DFT results

## α-quartz silica (P3221), S–Sn complex (S_O–Sn_Si), most favourable atomic arrangement for each defect charge
DFT-HSE06 results
remark: the supercell may bias an open shell's anisotropy; not checked against measurements
(+1/0) charge transition level above the VBM at -1.5% hydrostatic volume change: 1.290 eV
(+1/0) charge transition level above the VBM at +1.5% hydrostatic volume change: 1.184 eV
defect level E(+1/0) − Ev, (001) biaxial strain of -2%: 1.363 eV
defect level E(+1/0) − Ev, (001) biaxial strain of +2%: 1.090 eV
thermodynamic transition level (+1/0) relative to the valence band maximum, uniaxial stress along [100] giving -1% strain, energetically preferred orientation: 1.277 eV
thermodynamic transition level (+1/0) relative to the valence band maximum, uniaxial stress along [100] giving +1% strain, energetically preferred orientation: 1.198 eV

## ordered Hf0.5Zr0.5O2 (Pc), C–Ga complex (C_O–Ga_Hf), chemically ordered alloy, most stable configuration at every charge state
DFT-HSE06 results
remark: not checked against measurements
(+1/-3) charge transition level above the VBM at -1.5% hydrostatic volume change: 3.618 eV
(+1/-3) charge transition level above the VBM at +1.5% hydrostatic volume change: 3.556 eV
defect level E(+1/-3) − Ev, (001) biaxial strain of -2%: 3.664 eV
defect level E(+1/-3) − Ev, (001) biaxial strain of +2%: 3.514 eV
(+1/-3) charge transition level above the VBM at -1% strain under uniaxial stress along [100]: 3.569 eV
(+1/-3) charge transition level above the VBM at +1% strain under uniaxial stress along [100]: 3.599 eV

## α-Al2O3 (R-3c), Ca on Al's site next to Zr on Al's site, in its lowest form at each charge
DFT-HSE06 results
remark: the supercell may bias an open shell's anisotropy; not checked against measurements
(0/-1) charge transition level above the VBM at -1.5% hydrostatic volume change: 6.644 eV
(0/-1) charge transition level above the VBM at +1.5% hydrostatic volume change: 6.524 eV
defect level E(0/-1) − Ev, (001) biaxial strain of -2%: 6.717 eV
defect level E(0/-1) − Ev, (001) biaxial strain of +2%: 6.225 eV
thermodynamic transition level (0/-1) relative to the valence band maximum, uniaxial stress along [100] giving -1% strain, energetically preferred orientation: 6.603 eV
thermodynamic transition level (0/-1) relative to the valence band maximum, uniaxial stress along [100] giving +1% strain, energetically preferred orientation: 6.519 eV

## indium phosphide (InP), Pd on the In site (Pd_In), most favourable atomic arrangement for each defect charge
DFT-HSE06 results
remark: the same atoms are lower as another defect; the spin is unsure
(+1/0) charge transition level above the VBM at -1.5% hydrostatic volume change: 0.085 eV
(+1/0) charge transition level above the VBM at +1.5% hydrostatic volume change: 0.083 eV
ε(+1/0) − E_VBM at -2% (001) biaxial strain, lowest-energy orientation: 0.082 eV
ε(+1/0) − E_VBM at +2% (001) biaxial strain, lowest-energy orientation: 0.075 eV
thermodynamic transition level (+1/0) relative to the valence band maximum, uniaxial stress along [110] giving -1% strain, energetically preferred orientation: 0.079 eV
thermodynamic transition level (+1/0) relative to the valence band maximum, uniaxial stress along [110] giving +1% strain, energetically preferred orientation: 0.081 eV

## bixbyite scandium oxide, Zr–Zr complex (Zr_Sc–Zr_Sc), most favourable atomic arrangement for each defect charge
DFT-HSE06 results
remark: the pair may not be bound; not checked against measurements
(+2/0) charge transition level above the VBM at -1.5% hydrostatic volume change: 4.762 eV
(+2/0) charge transition level above the VBM at +1.5% hydrostatic volume change: 4.733 eV
ε(+2/0) − E_VBM at -2% (001) biaxial strain, lowest-energy orientation: 4.701 eV
ε(+2/0) − E_VBM at +2% (001) biaxial strain, lowest-energy orientation: 4.635 eV
thermodynamic transition level (+2/0) relative to the valence band maximum, uniaxial stress along [110] giving -1% strain, energetically preferred orientation: 4.730 eV
thermodynamic transition level (+2/0) relative to the valence band maximum, uniaxial stress along [110] giving +1% strain, energetically preferred orientation: 4.716 eV

## gallium phosphide (GaP), Ag on the Ga site (Ag_Ga), most favourable atomic arrangement for each defect charge
DFT-HSE06 results
remark: the spin is unsure; not checked against measurements
(0/-1) charge transition level above the VBM at -1.5% hydrostatic volume change: 0.437 eV
(0/-1) charge transition level above the VBM at +1.5% hydrostatic volume change: 0.439 eV
ε(0/-1) − E_VBM at -2% (001) biaxial strain, lowest-energy orientation: 0.426 eV
ε(0/-1) − E_VBM at +2% (001) biaxial strain, lowest-energy orientation: 0.255 eV
thermodynamic transition level (0/-1) relative to the valence band maximum, uniaxial stress along [110] giving -1% strain, energetically preferred orientation: 0.347 eV
thermodynamic transition level (0/-1) relative to the valence band maximum, uniaxial stress along [110] giving +1% strain, energetically preferred orientation: 0.432 eV

## monoclinic ZrO2 (P21/c), C on O's site next to Sr on Zr's site, in its lowest form at each charge
DFT-HSE06 results
remark: its two charges lie on unlike sites or axes; not checked against measurements
(+2/0) charge transition level above the VBM at -1.5% hydrostatic volume change: 3.238 eV
(+2/0) charge transition level above the VBM at +1.5% hydrostatic volume change: 3.252 eV
defect level E(+2/0) − Ev, (001) biaxial strain of -2%: 3.273 eV
(+2/0) charge transition level above the VBM at -1% strain under uniaxial stress along [100]: 3.274 eV
(+2/0) charge transition level above the VBM at +1% strain under uniaxial stress along [100]: 3.225 eV

## diamond (carbon), O–Sn complex (O_C–Sn_C), most favourable atomic arrangement for each defect charge
DFT-HSE06 results
(0/-1) charge transition level above the VBM at -1.5% hydrostatic volume change: 3.637 eV
(0/-1) charge transition level above the VBM at +1.5% hydrostatic volume change: 3.509 eV
ε(0/-1) − E_VBM at -2% (001) biaxial strain, lowest-energy orientation: 3.948 eV
ε(0/-1) − E_VBM at +2% (001) biaxial strain, lowest-energy orientation: 3.321 eV
thermodynamic transition level (0/-1) relative to the valence band maximum, uniaxial stress along [110] giving -1% strain, energetically preferred orientation: 3.523 eV
thermodynamic transition level (0/-1) relative to the valence band maximum, uniaxial stress along [110] giving +1% strain, energetically preferred orientation: 3.433 eV

## monoclinic hafnium oxide, Sc–H complex (Sc_Hf–H_i), most favourable atomic arrangement for each defect charge
DFT-HSE06 results
remark: the pair may not be bound; not checked against measurements
(0/-2) charge transition level above the VBM at -1.5% hydrostatic volume change: 4.426 eV
(0/-2) charge transition level above the VBM at +1.5% hydrostatic volume change: 4.338 eV
defect level E(0/-2) − Ev, (001) biaxial strain of +2%: 4.285 eV
(0/-2) charge transition level above the VBM at -1% strain under uniaxial stress along [100]: 4.429 eV
(0/-2) charge transition level above the VBM at +1% strain under uniaxial stress along [100]: 4.317 eV

## aluminum nitride (AlN), Mg–Zr complex (Mg_Al–Zr_Al), most favourable atomic arrangement for each defect charge
DFT-HSE06 results
remark: not checked against measurements
(0/-1) charge transition level above the VBM at -1.5% hydrostatic volume change: 5.052 eV
(0/-1) charge transition level above the VBM at +1.5% hydrostatic volume change: 4.992 eV
defect level E(0/-1) − Ev, (001) biaxial strain of -2%: 5.328 eV
defect level E(0/-1) − Ev, (001) biaxial strain of +2%: 4.736 eV
thermodynamic transition level (0/-1) relative to the valence band maximum, uniaxial stress along [100] giving -1% strain, energetically preferred orientation: 5.072 eV
thermodynamic transition level (0/-1) relative to the valence band maximum, uniaxial stress along [100] giving +1% strain, energetically preferred orientation: 4.969 eV

## bixbyite In2O3 (Ia-3), N on O's site next to Sn on In's site, in its lowest form at each charge
DFT-HSE06 results
remark: the supercell may bias an open shell's anisotropy; not checked against measurements
(+1/0) charge transition level above the VBM at -1.5% hydrostatic volume change: 1.367 eV
(+1/0) charge transition level above the VBM at +1.5% hydrostatic volume change: 1.387 eV
ε(+1/0) − E_VBM at -2% (001) biaxial strain, lowest-energy orientation: 1.405 eV
ε(+1/0) − E_VBM at +2% (001) biaxial strain, lowest-energy orientation: 1.400 eV
thermodynamic transition level (+1/0) relative to the valence band maximum, uniaxial stress along [110] giving -1% strain, energetically preferred orientation: 1.384 eV
thermodynamic transition level (+1/0) relative to the valence band maximum, uniaxial stress along [110] giving +1% strain, energetically preferred orientation: 1.381 eV

## rhombohedral LaAlO3 (R-3c), F on O's site next to Sr on La's site, in its lowest form at each charge
DFT-HSE06 results
remark: rough, as the host's stress is far from linear; the supercell may bias an open shell's anisotropy; depends on the cell's size; not checked against measurements
(+1/0) charge transition level above the VBM at -1.5% hydrostatic volume change: 0.081 eV
(+1/0) charge transition level above the VBM at +1.5% hydrostatic volume change: 0.104 eV